{"formula": "amorphous SiC:H with a hydrogen content of 42 at.% (simulation cell Si40C44H60)", "case": "reaction Si-CH3 + HBr → Si-Br + CH4 of one molecule with one Si-CH3 bond, at a typical 1.86 Å Si–C bond (attacked Si with CN = 4 to C, leaving C bound to 3 H + 1 Si, angles 107°, 113° and 114° to the bond), at the saddle point", "xc": "r2SCAN+rVV10", "remark": "the glass is a bond-switching model; the highest of 2 saddles", "imaginary frequency (rest of the glass fixed) [cm^-1]": 62, "interatomic distance from the attacked Si center to the leaving-group C [Å]": 3.19, "distance between the attacked Si and the Br of the molecule [Å]": 3.51, "separation between the incoming molecule's Br and the transferred H [Å]": 2.62, "distance between the leaving C and the transferred H [Å]": 1.08}
{"formula": "amorphous H12Si108 (a-Si:H, 10 at.% H)", "case": "reaction Si-Si + H2S → Si-SH + H-Si of one molecule with one Si-Si bond, at one 2.35 Å bond picked for a low transition state, with the attacked Si bonded to 4 Si, and the leaving Si to 4 Si at angles of 99°, 104° and 119° to the bond, at the transition state", "xc": "r2SCAN+rVV10", "remark": "a learned potential made the glass; the highest of 2 saddles", "imaginary frequency (rest of the glass fixed) [cm^-1]": 804, "Si(attacked)–Si(leaving) distance [Å]": 2.36, "distance between the attacked Si and the S of the molecule [Å]": 2.26, "separation between the incoming molecule's S and the transferred H [Å]": 1.88, "distance between the leaving Si and the transferred H [Å]": 1.91}